DFT results

| formula | symmetry | case | functional | density of states within about 0.2 eV of the Fermi level [states/eV per atom] |
|---|---|---|---|---|
| ZrTiN | Pmn21 | (100) surface, 6.4 Å film | PBEsol | 0.957 |